Task: estimate the r2SCAN+U result for AgCu2SiF8 (P-1).
Answer: mean Bader charge (Ag) 0.80 e, mean Bader charge (Cu) 1.14 e, mean Bader charge (Si) 3.42 e and mean Bader charge (F) -0.81 e

Task: estimate the r2SCAN result for Fe₆Zn₂Al (No. 12).
Answer: electrons per atom (filled shells, Fe 3d) 6.8, band centre from the Fermi level (filled shells, Fe 3d) -2.42 eV, electrons per atom (filled shells, Zn 3d) 9.9, band centre from the Fermi level (filled shells, Zn 3d) -7.38 eV, electrons per atom (filled shells, Al 3p) 2.9 and band centre from the Fermi level (filled shells, Al 3p) -3.73 eV

Task: estimate the r2SCAN+rVV10 result for La2PtTe (R3m).
Answer: colour CIELAB (L*) 58, colour CIELAB (a*) -6, colour CIELAB (b*) -12 and colour CIELAB (C*) 14

Task: estimate the r2SCAN+rVV10 result for MgZnBi (No. 12).
Answer: states at the Fermi level per eV per atom of its element (Zn 3d) 0.003, states at the Fermi level per eV per atom of its element (Bi 6s) 0.010 and states at the Fermi level per eV per atom of its element (Bi 6p) 0.21

Task: estimate the r2SCAN+U+rVV10 result for Rb₃K₃CrCl₈ (No. 12).
Answer: formation energy -2.04 eV/atom

Task: estimate the r2SCAN+rVV10 result for (NS₂)(AsF₆) (No. 12).
Answer: field gradient Vzz (As) -0.96 ×10²¹ V/m², field gradient's asymmetry (As) 0.17, quadrupole coupling size (As) 7.20 MHz, highest NQR line (As) 3.62 MHz, field gradient Vzz (N) -0.64 ×10²¹ V/m² and field gradient's asymmetry (N) 0.42

Task: estimate the r2SCAN+rVV10 result for Sn3Te2S (Immm).
Answer: elastic constant (C11) 93.2 GPa, elastic constant (C12) 7.3 GPa, elastic constant (C13) 54.6 GPa, elastic constant (C22) 132 GPa, elastic constant (C23) 4.4 GPa and elastic constant (C33) 91.1 GPa

Q: What does r2SCAN give for Ti5TaFe6 (Cmmm)?
A: The mean Bader charge (Ti) is 1.29 e, the mean Bader charge (Ta) is 0.75 e and the mean Bader charge (Fe) is -1.20 e.

Q: What does r2SCAN+U give for RaFeF₆ (No. 12)?
A: The distance to the next valence band of its spin is 1.15 eV and the distance to the valence top of the other spin is 0.95 eV.

Q: What does r2SCAN shifted to the HSE06 gap + spin-orbit coupling give for CsScPo₂ (No. 194)?
A: The refractive index at 589 nm (across c) is 3.07 and the refractive index at 589 nm (along c) is 3.08.

Task: estimate the r2SCAN result for Y₅Zn₄Al (No. 123).
Answer: colour CIELAB (L*) 77, colour CIELAB (a*) 1, colour CIELAB (b*) 0.00 and colour CIELAB (C*) 1

Q: What does r2SCAN give for BaIr₂SnSb (No. 11)?
A: The electrons per atom (filled shells, Ba 5p) is 6.0, the band centre from the Fermi level (filled shells, Ba 5p) is -13.23 eV, the electrons per atom (filled shells, Ir 5d) is 8.3, the band centre from the Fermi level (filled shells, Ir 5d) is -2.43 eV, the electrons per atom (filled shells, Sn 5s) is 1.5 and the band centre from the Fermi level (filled shells, Sn 5s) is -7.60 eV.

Q: What does r2SCAN+rVV10 give for La₂Ga₂Se (No. 166)?
A: The quadrupole coupling size (Ga) is 5.24 MHz, the highest NQR line (Ga) is 2.62 MHz, the field gradient Vzz (Se) is -1.29 ×10²¹ V/m² and the field gradient's asymmetry (Se) is 0.00.

Q: What does r2SCAN give for Sr₂PdCu₄Ge₃ (No. 115)?
A: The permittivity at 633 nm (ε1) is -5.7 and the permittivity at 633 nm (ε2) is 12.

Q: What does r2SCAN give for BaNbF₆ (No. 12)?
A: The mean electron effective mass is 8.50 m_e.

Q: What does HSE06 give for m = 8 monophosphate tungsten bronze W₄O₁₀(PO₄)?
A: The calculated band gap is 0.00 eV.